Calculated properties

CCSD(T)//ωB97X-D3(BJ) predicts that gaseous SiF3(NHtBu) (name: (tert-butylamino)trifluorosilane) (remark: not checked against measurements; the ion is at best metastable) has an E(neutral) − E(anion) at the anion's equilibrium geometry of 1.76 eV.

PBE0-D3(BJ)//ωB97X-D3(BJ) predicts that gaseous CoCp(thf) (name: (cyclopentadienyl)(tetrahydrofuran)cobalt) (remark: not checked against measurements; the ion is at best metastable) has a VDE of the anionic complex of weakly interacting fragments of 1.24 eV.

CCSD(T)//ωB97X-D3(BJ) predicts that gaseous SiF3(OSiMe3) (name: trifluoro(trimethylsiloxy)silane) (remark: not checked against measurements; the ion is at best metastable) has an E(neutral) − E(anion) at the anion's equilibrium geometry of 2.10 eV.

B2GP-PLYP-D3(BJ)//ωB97X-D3(BJ) gives gaseous VHEt3 (name: triethylhydridovanadium) (remark: not checked against measurements; spin-contaminated) an E(neutral) − E(anion) at the anion's equilibrium geometry of 1.88 eV.

PBE0-D3(BJ)//ωB97X-D3(BJ) predicts that gaseous CoCp(CO)(py) (name: carbonyl(cyclopentadienyl)(pyridine)cobalt) (remark: not checked against measurements) has an E(neutral) − E(anion) at the anion's equilibrium geometry of 0.93 eV.

ωB97M-V//ωB97X-D3(BJ) gives gaseous Ni(PH3) (name: (phosphine)nickel) (remark: not checked against measurements) a VDE of the anionic complex of weakly interacting fragments of 1.06 eV.